Computed values

rearranged form of amorphous HfO2 with F, then modified (added HF: 0.8 per nm²), recoil ejection of H from the surface, H bonded to 1 surface O atom and 2.64 Å lower than the highest atom, initial velocity along the outward normal, 1.19 nm² supercell, T = 0 K by DFT (r2SCAN) (remark: not checked against measurements; a learned potential made the glass) -> single-point removal energy of neutral H with no geometry optimization 5.47 eV
initially bare diamond(100), with symmetric dimers (2×1), then modified (added F: 2.0 per nm²), recoil ejection of F from the surface, kick along the outward normal to the F atom, which has 1 F-C bond to the surface and is outermost, 1.01 nm² cell at 0 K by RPBE on r2SCAN geometries (remark: the same calculation in r2SCAN missed its lab check on differences between elements' cohesive energies) -> single-point removal energy of neutral F with no geometry optimization 4.91 eV
initially clean TiN(100) in which N is replaced by 3 Cl, 1.4 per square nanometre, recoil ejection of TiCl from the surface, TiCl kicked as a unit along the outward surface normal, shared ligands included, bound by 4 Ti-N and 3 Cl-Ti bonds, Ti 2.53 Å below the topmost atom, 0.71 nm² supercell, T = 0 K by RPBE on r2SCAN geometries (remark: not checked against measurements) -> single-point removal energy of neutral TiCl with no geometry optimization 8.39 eV
hydrogen-terminated silicon (111) surface (one H per topmost atom) after uptake of 1.7 HCl per square nanometer, recoil ejection of H from the surface, PKA: outermost H with 1 H–Si bond to the surface, direction: outward normal, cell: 1.15 nm², temperature: 0 K by PBEsol on r2SCAN geometries (remark: the same calculation in r2SCAN missed its lab check on differences between elements' cohesive energies) -> single-point removal energy of neutral H with no geometry optimization 3.65 eV